DFT results

According to r²SCAN, Ru2ZrSn [P4/mmm, no. 123] has a wavelength (dip in reflectance) of 740 nm and a reflectance (dip in reflectance) of 47 %.
According to r²SCAN, Co2PtTe4 [Fd-3m, no. 227] has a wavelength (dip in reflectance) of 460 nm and a reflectance (dip in reflectance) of 46 %.
According to r²SCAN, V4SiC2As [P-6m2, no. 187] has a wavelength (dip in reflectance) of 420 nm and a reflectance (dip in reflectance) of 41 %.
According to r²SCAN, Ta2AuC [R-3m, no. 166] has a wavelength (dip in reflectance) of 430 nm and a reflectance (dip in reflectance) of 42 %.